Bi2CdS4 (space group R-3m) by r²SCAN+D4 -> electron effective mass m* 0.24 mₑ
RbIF6 (space group R-3m) by r2SCAN (remark: doubtful) -> electron effective mass m* 4.09 mₑ
GeO5Sc2Sn (space group P3m1) by AK13 -> electron effective mass m* 0.26 mₑ
LiIO3 (space group P63), +1% uniaxial strain along [0001] by LDA -> electron effective mass m* 0.59 mₑ